Simulation summary

| crystal | symmetry | case | theory | frequency below which heat is carried in 100 nm grains (50%) [cm-1] | frequency below which heat is carried in 100 nm grains (90%) [cm-1] |
|---|---|---|---|---|---|
| orthorhombic ZnFeGaO4 | Imma, orthorhombic | 600 K | r²SCAN+U | 88 | 242 |